Calculated properties

Si-terminated hexagonal MoSi2(10-11) with one Mo atom 4.6 Å below the surface replaced by Zn
functional: rev-vdW-DF2
z(Zn) − z(top atoms of clean surface): -4.53 Å
Δr(Zn) relative to the lattice site: 0.05 Å
r(Zn–nearest Si): 2.59 Å
r(Zn–nearest Mo): 3.09 Å
net Bader charge of Zn: 0.28 e
largest atomic displacement in the host lattice: 0.17 Å

shorted MIM structure with NbN(001) plates and a (001)-oriented Pca2_1 Hf0.5Zr0.5O2 insulator, single-domain ordered-alloy slab with 8 cation planes, rock-salt-structured NbN strained to match it, abrupt contacts, P = 0 for cubic fluorite
functional: PBEsol with a finer k-mesh on r2SCAN+rVV10 geometries
remark: the same calculation in r2SCAN+rVV10 missed its lab check; the electrode is strained by up to 6.6%; includes any change in the interface's bonding
switching-induced shift of the electron injection barrier (P away from minus toward the electrode): 0.73 eV